Simulation summary

formula & space group & system & functional & result \\
\hline
Hf$_{2}$Te & P6$_{3}$/mmc & (0001) surface plane & r2SCAN+rVV10 & surface formation energy 1.3 J/m² \\
ZnMg$_{3}$Se$_{4}$ & Pmn2$_{1}$ & temperature: 300 & r2SCAN+rVV10 & phonon thermal conductivity along the c axis at room temperature from r2SCAN Boltzmann transport calculations 12.29 W/m·K \\
Ho2NiSi & Amm2 & - & anisotropic Eliashberg theory in PBEsol & critical temperature within the anisotropic Migdal–Eliashberg formalism 0.2 K \\
AlZnSbTe & R3m & - & r²SCAN & bulk modulus B$_{0}$ 53 GPa \\
Pt2B & P63/mmc & - & r2SCAN, from the Fermi surface & average Drude plasma frequency 5.97 eV \\
ZnN$_{6}$ & C2 & - & HSE06 with spin-orbit coupling & E$_{g}$,dir − E$_{g}$ (HSE06+SOC) 0.01 eV; HSE06 band gap reduction due to spin-orbit coupling 0.00 eV \\
AlCo$_{6}$Ge & P4/mmm & - & r²SCAN & volume per atom 11 Å^3/atom \\
AlIn$_{3}$P$_{4}$ & P$\bar{4}$3m & - & strained cells' stresses (r2SCAN) & longitudinal elastic constant c$_{l}$ (input to AMSET) 124 GPa \\
VFe3Si2 & C2/m & - & r²SCAN & bulk modulus B$_{0}$ 231 GPa \\
W$_{5}$Li$_{7}$O$_{16}$ & P1 & - & r2SCAN+U+rVV10 & formation enthalpy -2.2 eV atom⁻¹ \\
CaSr$_{4}$O$_{5}$ & R$\bar{3}$m & - & r²SCAN & volume per atom 16 Å^3/atom \\
CuNaO$_{2}$ & C2/m & temperature: 300 & r2SCAN+U & largest eigenvalue of κ$_{lat}$ (r2SCAN+U, phonon BTE, T = 300 K) 41.08 W/m·K; directionally averaged isotopically pure lattice thermal conductivity κ$_{lat}$ at room temperature from the Boltzmann transport equation with r²SCAN+U 19.10 W/m·K; Γ$_{4ph}$/Γ$_{total}$ of heat-carrying phonons at room temperature (r2SCAN+U, BTE) 13.8 %; thermal-conductivity-weighted median phonon mean free path Λ$_{50}$ at room temperature (Boltzmann transport, r2SCAN with Hubbard U) 25.6 nm; lattice thermal conductivity along the a axis at room temperature from the Boltzmann transport equation with r2SCAN+U 6.04 W/m·K; b-axis lattice thermal conductivity κ$_{l}$ at room temperature from Boltzmann transport theory at the r²SCAN+U level 41.08 W/m·K \\
AlFe$_{2}$Er & P6$_{3}$/mmc & - & r²SCAN & formation enthalpy -0.2 eV atom⁻¹ \\
Ga$_{2}$Y$_{4}$O & P2$_{1}$/m & (010) surface plane & r²SCAN & surface formation energy 1.1 J/m² \\
CuPt-ordered AlGaAs$_{2}$ & - & (11$\bar{2}$0) surface plane & r²SCAN & valence band maximum below the vacuum level 5.4 eV \\
MgCdTeS & R3m & - & Boltzmann equation in r2SCAN+rVV10 & relative coherence contribution to the lattice thermal conductivity at room temperature (BTE, r2SCAN) 1.25 %; highest-to-lowest directional ratio of lattice thermal conductivity κ$_{l}$ at room temperature obtained by solving the BTE with r2SCAN force constants 1.55; lattice contribution to the thermal conductivity along the least conducting axis at room temperature, calculated by solving the BTE with the r²SCAN functional 5.06 W/m·K; mean fractional phonon linewidth at room temperature from r²SCAN Boltzmann transport calculations 1.45 %; average κ$_{L}$ at room temperature (BTE, r2SCAN) 6.91 W/m·K; r²SCAN+rVV10 κ$_{l}$,avg at room temperature and grain size d = 20 nm 2.77 W/m·K \\